When a free-standing (100) nanofilm (thickness 3.14 nm) of AlIr in No. 221 (21 atomic layers, Al-terminated on both sides, T = 300 K, transport along [011]) is calculated with RPBE on rescaled r²SCAN geometries (remark: not checked against measurements), the ballistic conductance per width is 14.9 G₀/nm, the ballistic conductance per cross-sectional area is 0.362 ×10¹⁵ S/m², the ratio to the bulk's ballistic conductance per area is 1.13, the ratio to the bulk's conductivity (at the same constant relaxation time) is 0.953 and the share of the ballistic conductance in the majority spin channel is 56 %.
When a free-standing (110) nanofilm (thickness 0.57 nm) of Al₂Cu in No. 140 (5 atomic planes, both surfaces truncated at the Al plane 1.35 Å above the next Al plane, ordered array of 4.9 N adatoms per nm² on the upper surface, current in the [11̄1̄] direction at 300 K) is calculated with PBEsol on rescaled r²SCAN geometries (remark: not checked against measurements), the ballistic conductance per width (Fermi level shifted by -0.2 eV) is 3.07 G₀/nm, the ballistic conductance per width (Fermi level shifted by -0.1 eV) is 4.63 G₀/nm, the ballistic conductance per width (Fermi level shifted by +0.1 eV) is 5.46 G₀/nm and the ballistic conductance per width (Fermi level shifted by +0.2 eV) is 4.57 G₀/nm.
When a free-standing 1.07 nm thick (0001) film of Ru in P63/mmc (5 atomic layers, 300 K, current along [1-100]) is calculated with PBEsol + non-self-consistent spin-orbit coupling on rescaled r²SCAN geometries (remark: not checked against measurements), the ballistic conductance per width is 24.2 G₀/nm, the ballistic conductance per cross-sectional area is 1.77 ×10¹⁵ S/m², the ratio to the bulk's ballistic conductance per area is 1.26 and the ratio to the bulk's conductivity (at the same constant relaxation time) is 1.02.
When a free-standing (100) nanofilm (thickness 0.64 nm) of NTi in No. 225 (3 monolayers, 300 K, transport along [001]) is calculated with DFT (r2SCAN) (remark: not checked against measurements), the ballistic conductance per width (Fermi level shifted by -0.2 eV) is 8.80 G₀/nm, the ballistic conductance per width (Fermi level shifted by -0.1 eV) is 8.85 G₀/nm, the ballistic conductance per width (Fermi level shifted by +0.1 eV) is 8.93 G₀/nm and the ballistic conductance per width (Fermi level shifted by +0.2 eV) is 9.11 G₀/nm.
When a free-standing (100) nanofilm (thickness 0.18 nm) of Cu in No. 225 (1 ML, T = 300 K, I ∥ [011]) is calculated with DFT (r2SCAN) (remark: not checked against measurements), the ballistic conductance per width (Fermi level shifted by -0.2 eV) is 3.14 G₀/nm, the ballistic conductance per width (Fermi level shifted by -0.1 eV) is 3.17 G₀/nm, the ballistic conductance per width (Fermi level shifted by +0.1 eV) is 3.26 G₀/nm and the ballistic conductance per width (Fermi level shifted by +0.2 eV) is 3.30 G₀/nm.
When a free-standing 0.95 nm thick (110) film of Ir in Fm-3m (7 atomic layers, 300 K, current along [001]) is calculated with PBEsol on rescaled r²SCAN geometries (remark: not checked against measurements), the ballistic conductance per width is 16.8 G₀/nm, the ballistic conductance per cross-sectional area is 1.37 ×10¹⁵ S/m², the ratio to the bulk's ballistic conductance per area is 0.667 and the ratio to the bulk's conductivity (at the same constant relaxation time) is 0.353.
When a free-standing 1.78 nm thick (110) film of Mo in Im-3m (8 atomic layers, with 7.1 F atoms/nm² adsorbed in an ordered layer on the top face, 300 K, current along [001]) is calculated with PBEsol on rescaled r²SCAN geometries (remark: not checked against measurements), the ballistic conductance per width (Fermi level shifted by -0.2 eV) is 24.5 G₀/nm, the ballistic conductance per width (Fermi level shifted by -0.1 eV) is 25.1 G₀/nm, the ballistic conductance per width (Fermi level shifted by +0.1 eV) is 24.7 G₀/nm and the ballistic conductance per width (Fermi level shifted by +0.2 eV) is 25.6 G₀/nm.
When a free-standing (100) nanofilm (thickness 0.71 nm) of CoSi₂ in No. 225 (5 atomic layers, Si-terminated on both sides, ordered H adlayer of 7.1 atoms/nm² on the top surface, T = 300 K, transport along [011]) is calculated with RPBE on rescaled r²SCAN geometries (remark: not checked against measurements), the ballistic conductance per width is 6.96 G₀/nm, the ballistic conductance per cross-sectional area is 0.751 ×10¹⁵ S/m², the ratio to the bulk's ballistic conductance per area is 0.959, the ratio to the bulk's conductivity (at the same constant relaxation time) is 0.884 and the ratio to the clean film's ballistic conductance (along the same crystal direction) is 1.13.
When a free-standing (110) nanofilm (thickness 0.67 nm) of Rh in No. 225 (thickness: 5 atomic layers, top-side adsorbate: ordered N at 9.8 atoms/nm², temperature: 300 K, transport direction: [001]) is calculated with PBEsol on rescaled r²SCAN geometries (remark: not checked against measurements; functionals differ widely on its moments), the ballistic conductance per width (Fermi level shifted by -0.2 eV) is 9.20 G₀/nm, the ballistic conductance per width (Fermi level shifted by -0.1 eV) is 10.5 G₀/nm, the ballistic conductance per width (Fermi level shifted by +0.1 eV) is 11.5 G₀/nm and the ballistic conductance per width (Fermi level shifted by +0.2 eV) is 10.2 G₀/nm.
When a free-standing 0.43 nm thick (112) film of TaP in I41md (4 atomic layers, unlike faces with the top one Ta-terminated, 300 K, current along [1-10]) is calculated with PBEsol on rescaled r²SCAN geometries (remark: not checked against measurements; very sensitive to the Fermi level), the ballistic conductance per width is 0.347 G₀/nm, the ballistic conductance per cross-sectional area is 0.0622 ×10¹⁵ S/m², the ratio to the bulk's ballistic conductance per area is 1.15 and the ratio to the bulk's conductivity (at the same constant relaxation time) is 0.519.
We ran PBEsol on rescaled r²SCAN geometries on a free-standing 2.36 nm thick (111) film of Al3Sc in Pm-3m (10 atomic layers, 300 K, current along [1-21]) (remark: not checked against measurements) and found that its ballistic conductance per width (Fermi level shifted by -0.2 eV) is 12.7 G₀/nm, its ballistic conductance per width (Fermi level shifted by -0.1 eV) is 12.0 G₀/nm, its ballistic conductance per width (Fermi level shifted by +0.1 eV) is 10.8 G₀/nm and its ballistic conductance per width (Fermi level shifted by +0.2 eV) is 10.6 G₀/nm.
We ran PBEsol on rescaled r²SCAN geometries on a free-standing (100) nanofilm (thickness 0.41 nm) of Au in No. 225 (2 monolayers, 300 K, transport along [001]) (remark: not checked against measurements) and found that its ballistic conductance per width is 5.51 G₀/nm, its ballistic conductance per cross-sectional area is 1.05 ×10¹⁵ S/m², its ratio to the bulk's ballistic conductance per area is 1.18 and its ratio to the bulk's conductivity (at the same constant relaxation time) is 1.14.
We ran PBEsol on rescaled r²SCAN geometries on a free-standing 0.77 nm thick (111) film of RhAl in Pm-3m (9 atomic layers, both faces Al-terminated, 300 K, current along [10-1]) (remark: not checked against measurements) and found that its ballistic conductance per width (Fermi level shifted by -0.2 eV) is 6.19 G₀/nm, its ballistic conductance per width (Fermi level shifted by -0.1 eV) is 5.73 G₀/nm, its ballistic conductance per width (Fermi level shifted by +0.1 eV) is 5.84 G₀/nm and its ballistic conductance per width (Fermi level shifted by +0.2 eV) is 6.21 G₀/nm.
When a free-standing (110) nanofilm (thickness 0.61 nm) of AlNi in No. 221 (thickness: 3 atomic layers, top-side adsorbate: ordered H at 8.6 atoms/nm², temperature: 300 K, transport direction: [001]) is calculated with RPBE on rescaled r²SCAN geometries (remark: not checked against measurements), the ballistic conductance per width (Fermi level shifted by -0.2 eV) is 7.99 G₀/nm, the ballistic conductance per width (Fermi level shifted by -0.1 eV) is 8.09 G₀/nm, the ballistic conductance per width (Fermi level shifted by +0.1 eV) is 6.99 G₀/nm and the ballistic conductance per width (Fermi level shifted by +0.2 eV) is 6.41 G₀/nm.
We ran r²SCAN on rescaled PBEsol geometries on a free-standing (111) nanofilm (thickness 0.4 nm) of Co in No. 225 (2 monolayers, 300 K, transport along [101̄]) (remark: not checked against measurements) and found that its ballistic conductance per width (Fermi level shifted by -0.2 eV) is 5.87 G₀/nm, its ballistic conductance per width (Fermi level shifted by -0.1 eV) is 5.73 G₀/nm, its ballistic conductance per width (Fermi level shifted by +0.1 eV) is 5.31 G₀/nm and its ballistic conductance per width (Fermi level shifted by +0.2 eV) is 5.42 G₀/nm.
We ran PBEsol on rescaled r²SCAN geometries on a free-standing (111) nanofilm (thickness 3.91 nm) of Al in No. 225 (17 monolayers, 300 K, transport along [12̄1]) (remark: not checked against measurements) and found that its ballistic conductance per width is 62.6 G₀/nm, its ballistic conductance per cross-sectional area is 1.23 ×10¹⁵ S/m², its ratio to the bulk's ballistic conductance per area is 0.820 and its ratio to the bulk's conductivity (at the same constant relaxation time) is 0.675.
We ran DFT (r2SCAN) on a free-standing (110) nanofilm (thickness 1.17 nm) of Ta in No. 229 (5 monolayers, 300 K, transport along [001]) (remark: not checked against measurements) and found that its ballistic conductance per width is 23.3 G₀/nm, its ballistic conductance per cross-sectional area is 1.54 ×10¹⁵ S/m², its ratio to the bulk's ballistic conductance per area is 0.877 and its ratio to the bulk's conductivity (at the same constant relaxation time) is 0.793.
We ran DFT (r2SCAN) on a free-standing (001) nanofilm (thickness 0.5 nm) of SiTi in No. 62 (8 atomic planes, Si/Ti termination top and bottom, bulk-truncated distance to the next Si/Ti layer 1.13 Å, 300 K, I ∥ [010]) (remark: not checked against measurements) and found that its ballistic conductance per width is 4.78 G₀/nm, its ballistic conductance per cross-sectional area is 0.742 ×10¹⁵ S/m², its ratio to the bulk's ballistic conductance per area is 2.95 and its ratio to the bulk's conductivity (at the same constant relaxation time) is 2.77.
We ran RPBE on rescaled r²SCAN geometries on a free-standing 1.42 nm thick (111) film of Ag in Fm-3m (6 atomic layers, 300 K, current along [1-21]) (remark: not checked against measurements) and found that its ballistic conductance per width is 15.5 G₀/nm, its ballistic conductance per cross-sectional area is 0.826 ×10¹⁵ S/m², its ratio to the bulk's ballistic conductance per area is 0.996 and its ratio to the bulk's conductivity (at the same constant relaxation time) is 0.973.
We ran DFT (r2SCAN) on a free-standing 0.48 nm thick (0001) film of MoP in P-6m2 (3 atomic layers, both faces P-terminated, 300 K, current along [11-20]) (remark: not checked against measurements; a lower magnetic state may have been missed) and found that its ballistic conductance per width (Fermi level shifted by -0.2 eV) is 8.21 G₀/nm, its ballistic conductance per width (Fermi level shifted by -0.1 eV) is 8.14 G₀/nm, its ballistic conductance per width (Fermi level shifted by +0.1 eV) is 8.05 G₀/nm and its ballistic conductance per width (Fermi level shifted by +0.2 eV) is 8.14 G₀/nm.
We ran RPBE on rescaled r²SCAN geometries on a free-standing (112) nanofilm (thickness 0.44 nm) of NbP in No. 109 (asymmetric slab of 4 atomic layers, Nb-terminated top surface, T = 300 K, transport along [11̄0]) (remark: not checked against measurements) and found that its ballistic conductance per width (Fermi level shifted by -0.2 eV) is 2.45 G₀/nm, its ballistic conductance per width (Fermi level shifted by -0.1 eV) is 1.39 G₀/nm, its ballistic conductance per width (Fermi level shifted by +0.1 eV) is 1.13 G₀/nm and its ballistic conductance per width (Fermi level shifted by +0.2 eV) is 2.14 G₀/nm.
We ran PBEsol + non-self-consistent spin-orbit coupling on rescaled r²SCAN geometries on a free-standing (001) nanofilm (thickness 1.18 nm) of AsNb in No. 109 (non-symmetric slab, 8 layers of atoms, niobium-terminated upper face decorated with ordered oxygen adatoms (8.3 nm⁻²), at 300 K, current parallel to the more resistive <100> axis in the film plane) (remark: not checked against measurements) and found that its ballistic conductance per width is 4.99 G₀/nm, its ballistic conductance per cross-sectional area is 0.331 ×10¹⁵ S/m², its ratio to the bulk's ballistic conductance per area is 7.13 and its ratio to the bulk's conductivity (at the same constant relaxation time) is 6.57.
We ran DFT (r2SCAN) on a free-standing (101) nanofilm (thickness 1.78 nm) of Si₂W in No. 139 (atomic layers: 18, termination: Si on W (both faces), unrelaxed first interlayer spacing: 0.99 Å, temperature: 300 K, current direction: [010]) (remark: not checked against measurements) and found that its ballistic conductance per width (Fermi level shifted by -0.2 eV) is 11.2 G₀/nm, its ballistic conductance per width (Fermi level shifted by -0.1 eV) is 10.1 G₀/nm, its ballistic conductance per width (Fermi level shifted by +0.1 eV) is 6.75 G₀/nm and its ballistic conductance per width (Fermi level shifted by +0.2 eV) is 5.81 G₀/nm.
We ran RPBE on rescaled r²SCAN geometries on a free-standing (110) nanofilm (thickness 1.79 nm) of W in No. 229 (8 monolayers, 300 K, transport along [11̄1̄]) (remark: not checked against measurements) and found that its ballistic conductance per width is 24.1 G₀/nm, its ballistic conductance per cross-sectional area is 1.03 ×10¹⁵ S/m², its ratio to the bulk's ballistic conductance per area is 1.20 and its ratio to the bulk's conductivity (at the same constant relaxation time) is 0.980.
When a free-standing (111) nanofilm (thickness 0.56 nm) of AlPt in No. 198 (8 atomic layers thick, inequivalent surfaces, Pt termination on top, cleaved 0.87 Å above the next Al plane, current in the [12̄1] direction at 300 K) is calculated with DFT (r2SCAN) (remark: not checked against measurements), the ballistic conductance per width (Fermi level shifted by -0.2 eV) is 3.37 G₀/nm, the ballistic conductance per width (Fermi level shifted by -0.1 eV) is 3.81 G₀/nm, the ballistic conductance per width (Fermi level shifted by +0.1 eV) is 2.41 G₀/nm and the ballistic conductance per width (Fermi level shifted by +0.2 eV) is 2.50 G₀/nm.
When a free-standing (010) nanofilm (thickness 1.34 nm) of NiSi in No. 62 (8 monolayers, 300 K, transport along [100]) is calculated with DFT (r2SCAN) (remark: not checked against measurements), the ballistic conductance per width (Fermi level shifted by -0.2 eV) is 8.25 G₀/nm, the ballistic conductance per width (Fermi level shifted by -0.1 eV) is 9.20 G₀/nm, the ballistic conductance per width (Fermi level shifted by +0.1 eV) is 10.9 G₀/nm and the ballistic conductance per width (Fermi level shifted by +0.2 eV) is 10.7 G₀/nm.
We ran PBEsol on rescaled r²SCAN geometries on a free-standing 0.87 nm thick (111) film of TiSi2 in Fddd (with a the shortest axis and c the longest, 14 atomic layers, both faces Si-terminated and cut 0.28 Å above the next Si layer, 300 K, current along [1-10]) (remark: not checked against measurements; partly reconstructed from the ideal cut) and found that its ballistic conductance per width (Fermi level shifted by -0.2 eV) is 5.61 G₀/nm, its ballistic conductance per width (Fermi level shifted by -0.1 eV) is 5.04 G₀/nm, its ballistic conductance per width (Fermi level shifted by +0.1 eV) is 4.53 G₀/nm and its ballistic conductance per width (Fermi level shifted by +0.2 eV) is 3.81 G₀/nm.
We ran DFT (r2SCAN) on a free-standing 1.19 nm thick (101) film of MoSi2 in I4/mmm (12 atomic layers, both faces Si-terminated and cut 0.99 Å above the next Mo layer, 300 K, current along [1-1-1]) (remark: not checked against measurements) and found that its ballistic conductance per width (Fermi level shifted by -0.2 eV) is 6.34 G₀/nm, its ballistic conductance per width (Fermi level shifted by -0.1 eV) is 6.64 G₀/nm, its ballistic conductance per width (Fermi level shifted by +0.1 eV) is 5.76 G₀/nm and its ballistic conductance per width (Fermi level shifted by +0.2 eV) is 5.00 G₀/nm.
When a free-standing (100) nanofilm (thickness 2.96 nm) of AlCo in No. 221 (21 atomic layers, Al-terminated on both sides, T = 300 K, transport along [010]) is calculated with RPBE on rescaled PBEsol geometries (remark: not checked against measurements), the ballistic conductance per width (Fermi level shifted by -0.2 eV) is 16.7 G₀/nm, the ballistic conductance per width (Fermi level shifted by -0.1 eV) is 17.2 G₀/nm, the ballistic conductance per width (Fermi level shifted by +0.1 eV) is 23.4 G₀/nm and the ballistic conductance per width (Fermi level shifted by +0.2 eV) is 31.7 G₀/nm.
When a free-standing 1.78 nm thick (10-10) film of TaN in P-6m2 (14 atomic layers, unlike faces with the top one Ta-terminated, 300 K, current along [1-210]) is calculated with RPBE on rescaled r²SCAN geometries (remark: not checked against measurements), the ballistic conductance per width (Fermi level shifted by -0.2 eV) is 9.87 G₀/nm, the ballistic conductance per width (Fermi level shifted by -0.1 eV) is 10.5 G₀/nm, the ballistic conductance per width (Fermi level shifted by +0.1 eV) is 8.65 G₀/nm and the ballistic conductance per width (Fermi level shifted by +0.2 eV) is 7.13 G₀/nm.
When a free-standing 1.17 nm thick (11-20) film of WC in P-6m2 (8 atomic layers, 300 K, current along [0001]) is calculated with DFT (r2SCAN) (remark: not checked against measurements; magnetic here, unlike the bulk, perhaps spuriously; functionals differ widely on its moments), the ballistic conductance per width is 6.61 G₀/nm, the ballistic conductance per cross-sectional area is 0.439 ×10¹⁵ S/m², the ratio to the bulk's ballistic conductance per area is 1.98, the ratio to the bulk's conductivity (at the same constant relaxation time) is 1.61 and the share of the ballistic conductance in the majority spin channel is 65 %.
When a free-standing (100) nanofilm (thickness 0.39 nm) of Pt in No. 225 (2 monolayers, 300 K, transport along [011]) is calculated with RPBE on rescaled PBEsol geometries (remark: not checked against measurements), the ballistic conductance per width is 8.16 G₀/nm, the ballistic conductance per cross-sectional area is 1.58 ×10¹⁵ S/m², the ratio to the bulk's ballistic conductance per area is 0.788 and the ratio to the bulk's conductivity (at the same constant relaxation time) is 0.569.